At the PET-OMAD-S (machine-learned potential) level, CSi4 (R-3m) shows a ΔE_f of 0.25 eV atom⁻¹. At the r2SCAN+rVV10 level, SnSSe (R3m) (remark: doubtful: it includes the strain energy of another functional's geometry) shows a ΔE_f of -0.20 eV atom⁻¹. At the PBE level, Mo4Mn6Fe7C5 (molybdenum manganese iron carbide) (Cm) shows a ΔE_f of -0.01 eV atom⁻¹. At the PBE+U level, Ni2VTeO6 (R3) shows a ΔE_f of -1.61 eV atom⁻¹.